{"formula": "Sn2Ge4TeS5", "sg": "Pm", "xc": "MACE-MPA-0 (machine-learned potential)", "remark": "doubtful: it relaxed to a cell whose proportions differ from the given one's by over 8%", "B0 [GPa]": 15}
{"formula": "Zr4TaC4", "sg": "I4/m", "case": "(100) surface, 10.9 Å film", "xc": "HISS", "density of states within about 0.2 eV of the Fermi energy [states/eV per atom]": 0.340}
{"formula": "Mg3Pr", "sg": "Fm-3m", "xc": "TASK", "net magnetization [μB/atom]": 0.62}
{"formula": "cubic AuIn2", "sg": "Fm-3m", "case": "Y_{In}, 1 in 16", "xc": "WC", "remark": "doubtful: it includes the strain energy of another functional's geometry", "substitution energy E_sub [eV]": -1.10}
{"formula": "orthorhombic BiInSe3", "sg": "Pnma", "xc": "PBEsol", "cell volume per atom [A^3/atom]": 27.0}
{"formula": "tetragonal AlBiHfPt2Zr", "sg": "I-4", "xc": "r2SCANh", "remark": "doubtful: it includes the strain energy of another functional's geometry", "alloy formation enthalpy from the I-42d parent compounds Zr2Pt2AlBi and Hf2Pt2AlBi [meV atom⁻¹]": -0.091}
{"formula": "BaAg2", "sg": "Cmmm", "case": "Zn substituting for Ag, 1 in 16", "xc": "PBEsol", "unit cell dimension a [Å]": 4.778, "lattice parameter b [Å]": 8.279, "c-axis lattice parameter [Å]": 4.279, "⟨dNN⟩ (dopant site, 3-fold coordination) [Å]": 2.658, "change in cell volume per atom [%]": -0.443}
{"formula": "orthorhombic Al4CaNi2Sc", "sg": "Amm2", "case": "(010) slab, 10.0 Å film", "xc": "r²SCAN", "density of states within about 0.2 eV of the Fermi energy [states/eV per atom]": 0.569}
{"formula": "cubic Ga2LaSc", "sg": "Fm-3m", "xc": "PBEsol", "density of states within about 0.4 eV of the Fermi energy [states/eV per atom]": 0.571}
{"formula": "orthorhombic Ba3LaSr4Zn2", "sg": "Amm2", "xc": "vdW-DF-cx", "density of states within about 0.4 eV of the Fermi energy [states/eV per atom]": 1.106}
{"formula": "tetragonal Cu4MoPt5", "sg": "P4/mmm", "xc": "EAM (force field)", "remark": "without LO-TO splitting", "ω_max(Γ) [1/cm]": 234}
{"formula": "trigonal Cd2KNaSb2", "sg": "P-3m1", "case": "Cs_{K}, 1 in 4", "xc": "HSE06", "theoretical largest energy gap near the Fermi level [eV]": 0.539, "theoretical energy of the lowest unoccupied state relative to the highest occupied state [eV]": 0.539}
{"formula": "monoclinic Cu2S3Si", "case": "(010) slab, 16.6 Å film", "xc": "LDA", "CBM depth below vacuum [eV]": 4.81}
{"formula": "orthorhombic K3O4Pt2", "sg": "Cmcm", "xc": "r²SCAN", "density of states within about 0.4 eV of the Fermi energy [states/eV per atom]": 0.469}
{"formula": "rhombohedral HfNZr2", "sg": "R-3m", "xc": "LDA", "density of states within about 0.2 eV of the Fermi energy [states/eV per atom]": 1.077, "average electron speed at the Fermi level [10⁵ m/s]": 2.818}
{"formula": "tetragonal AgLaPdSn2", "sg": "P4/nmm", "xc": "r²SCAN", "unit cell dimension a [Å]": 4.598, "c-axis lattice parameter [Å]": 11.14}
{"formula": "W3Mo4", "sg": "C2/m", "xc": "MACE-MPA-0 (machine-learned potential)", "B0 [GPa]": 335}
{"formula": "rhombohedral In2Mg3Ni2", "sg": "R-3m", "xc": "PBEsol", "remark": "without LO-TO splitting", "ω_max(Γ) [1/cm]": 306}
{"formula": "MgY3Ir2", "sg": "P4/mmm", "case": "(110) surface, 9.8 Å film", "xc": "HSE06", "work function Φ [eV]": 3.43}
{"formula": "Ca4Au3Sb", "sg": "I4/mmm", "case": "Ni substituting for Au (14-fold site), 1 in 12", "xc": "r²SCAN", "density of states within about 0.4 eV of the Fermi energy [states/eV per atom]": 0.473, "spin polarization ratio near the Fermi energy [%]": -9.77, "largest atomic spin magnetic moment [Bohr magnetons]": 0.608}
{"formula": "LaYSn2Sb2O12", "sg": "P31m", "xc": "mBJ", "hole conductivity effective mass (directional harmonic mean) [m_0]": 3.284}
{"formula": "monoclinic Cl9Cs4I3Pb4", "sg": "Pm", "xc": "r²SCAN", "crystallographic density Dx [g/cc]": 4.574, "average nearest-neighbor distance [Å]": 3.030, "unit cell dimension a [Å]": 9.564, "lattice parameter b [Å]": 4.549, "c-axis lattice parameter [Å]": 17.20, "angle between the a and c axes of the conventional cell [deg]": 91.71}
{"formula": "Hf2RuPdBi2", "sg": "I-42d", "xc": "PBEsol", "ΔHf [eV/atom]": -0.45}
{"formula": "Ta4Al2CN", "sg": "P-3m1", "xc": "HSE06", "density of states within about 0.4 eV of the Fermi energy [states/eV per atom]": 0.235}
{"formula": "trigonal CsKNa2Te2", "sg": "P-3m1", "case": "(10-10) slab, 13.9 Å film", "xc": "sX-LDA", "valence band maximum below the vacuum level [eV]": 4.39}
{"formula": "CaAlAsO", "sg": "P63mc", "case": "(11-20) surface, 3.9 Å film", "xc": "HSE06", "theoretical Eg [eV]": 2.98}
{"formula": "rhombohedral Bi3Se4", "sg": "R-3m", "case": "Br_{Se} (6-fold site), 1 in 16", "xc": "HSE06+D3(BJ)", "density of states within about 0.4 eV of the Fermi energy [states/eV per atom]": 0.342}
{"formula": "tetragonal NiPt4", "sg": "I4/m", "xc": "LDA", "net magnetization [μB/atom]": 0.22}
{"formula": "monoclinic CoGe4Pt2", "sg": "C2/m", "case": "(010) slab, 8.3 Å film", "xc": "r²SCAN", "average nearest-neighbor distance [Å]": 2.364, "geometric slab thickness excluding atomic radii [Å]": 6.765, "smallest interatomic separation [Å]": 2.271}
{"formula": "monoclinic ordered Sn0.75Ge0.25O2", "sg": "Cm", "case": "neutral Ge_{i}, 36-atom cell, from the pure elements", "xc": "LDA", "remark": "doubtful: it includes the strain energy of another functional's geometry", "ΔEf [eV]": 0.42}
{"formula": "Ta2PdS6", "sg": "C2/m", "case": "Ru substituting for Ta, 1 in 6", "xc": "PET-OMat-S (machine-learned potential)", "remark": "doubtful: it includes the strain energy of another functional's geometry", "substitution energy E_sub [eV]": 3.17}
{"formula": "Y2CrAgC", "sg": "P4/mmm", "case": "neutral Cr vacancy, 30-atom cell", "xc": "PBEsol", "density of states within about 0.4 eV of the Fermi energy [states/eV per atom]": 0.626, "spin polarization ratio near the Fermi energy [%]": -12.61, "total magnetic moment per cell [Bohr magnetons]": 9.337, "largest atomic spin magnetic moment [Bohr magnetons]": 1.997}